| Crystal | Space group | Case | Method | Result | experimental value |
|---|---|---|---|---|---|
| NiAl3 | R-3m | - | DFT (LDA) | cell volume per atom 14 A^3/atom | - |
| Si2GeO6 | C222 | -0.8% biaxial strain in the (001) plane | DFT-PBE | computed energy band gap 4.5 eV | - |
| Si3Ta2W | Cmcm | - | r²SCAN+D3(BJ) | average DOS within approximately ±0.4 eV of the Fermi level 0.542 states/eV per atom | - |
| Hf4Si5W | R-3m | under an applied pressure of 3 GPa | DFT-PBEsol | cell length a 3.677 Å; c-axis lattice parameter 44.95 Å; mass per unit volume 9.824 g/cm³; average nearest-neighbour interatomic distance 2.584 Å; d_min(W–first shell) 2.481 Å; maximum first-shell W–neighbour separation r_max 2.481 Å | - |
| Br2I2MgPb | Pmm2 | in the unit cell of CdMgBr2I2 | HSE06@PBE | computed minimum direct band gap 3.077 eV | - |
| LiNbO3 | R3c | under an applied pressure of 12 GPa | HSE06@PBE | computed energy band gap 5.6 eV | LiNbO3 (ferroelectric, R3c) at ambient pressure: optical gap = 3.78 eV (direct, optical absorption) |
| Cd2F6Hg | P-3m1 | -3% (0001) biaxial strain | DFT-PBEsol | electron effective mass 0.39 m0 | - |
| C7Si6Sn | R3m | - | GFN1-xTB (tight binding) | hole effective mass (harmonic mean over directions) 1.557 m0 | - |